Calculations on 4H-SiC (P63mc) doped with 7.6×10²⁰ cm⁻³ Cd (1.56% of the C sublattice) (neutral-dopant supercell, h-site adjacent to 4 Si atoms, cell held at the pristine r2SCAN lattice, point symmetry 3m at the site) with DFT-r2SCAN (remark: not checked against measurements) yield a mean nearest-neighbor distance of Cd of 2.276 Å, a shortest nearest-neighbor distance of Cd of 2.252 Å, a longest nearest-neighbor distance of Cd of 2.284 Å, a displacement of Cd from the lattice site of 0.08 Å, a magnetic moment per dopant of 2 μB and a mean nearest-neighbor distance of the replaced atom in the undoped host of 1.886 Å.